Simulation summary

crystal  space group  functional  result
Ce2GaAl5  Amm2  r2SCAN  principal EFG component Vzz at the Ga site 1.32 ×10²¹ V/m²; quadrupole asymmetry parameter for gallium 0.15; Ga NQCC (absolute value) 5.44 MHz; frequency of the uppermost Ga NQR line 2.73 MHz
Mn2AsO6  P42/mnm  r2SCAN+U  principal EFG component Vzz at the Mn site 2.47 ×10²¹ V/m²; quadrupole asymmetry parameter for manganese 0.71; Mn NQCC (absolute value) 19.7 MHz; frequency of the uppermost Mn NQR line 5.47 MHz; principal EFG component Vzz at the As site 5.17 ×10²¹ V/m²; quadrupole asymmetry parameter for arsenic 0.57
Ba2SrFe2O6  I4/mmm  r2SCAN+U  principal EFG component Vzz at the Ba site -1.80 ×10²¹ V/m²; quadrupole asymmetry parameter for barium 0.00; Ba NQCC (absolute value) 10.3 MHz; frequency of the uppermost Ba NQR line 5.13 MHz; principal EFG component Vzz at the Sr site -5.19 ×10²¹ V/m²; quadrupole asymmetry parameter for strontium 0.00
Ti2FeRh  P4/mmm  r2SCAN  principal EFG component Vzz at the Ti site -0.54 ×10²¹ V/m²; quadrupole asymmetry parameter for titanium 0.05; Ti NQCC (absolute value) 3.22 MHz; frequency of the uppermost Ti NQR line 0.690 MHz; principal EFG component Vzz at the Fe site -1.82 ×10²¹ V/m²; quadrupole asymmetry parameter for iron 0.00